DFT results

L10 AgPd (P4/mmm) (1 + 1 superlattice) was studied in r²SCAN, where its DOS near EF (about ±0.4 eV) equals 0.465 states/eV per atom, its directionally averaged bare plasma frequency equals 6.741 eV, its basal-plane Drude plasma energy ħω_p equals 6.962 eV, its Drude plasma energy ħω_p along the c axis equals 6.276 eV, its orientationally averaged ρλ figure of merit equals 9.904 10⁻¹⁶ Ω m² and its basal-plane ρλ equals 8.859 10⁻¹⁶ Ω m².